Co<sub>2</sub>Fe<sub>7</sub> (11-20) (P-3m1), slab: large | learned potential, on a structure that it relaxed and DFT didn't | MLIP adsorption energy of COOH at the MLIP-relaxed geometry, without DFT relaxation -1.16 eV | MLIP adsorption energy of HCOO at the MLIP-relaxed geometry, without DFT relaxation -1.63 eV | MLIP adsorption energy difference (COOH minus HCOO) on an MLIP-relaxed structure without DFT relaxation 0.472 eV